{"compound": "amorphous mixed oxide of indium, gallium and zinc in the atomic proportions 1:1:2", "system": "In atom (bonded to 6 O at 2.07 to 2.33 Å), no defects, quench #4", "method": "r²SCAN with semicore states", "remark": "such values missed their lab check, which had only other elements; a learned potential made the glass", "indium-115 quadrupolar coupling C_Q [MHz]": 212}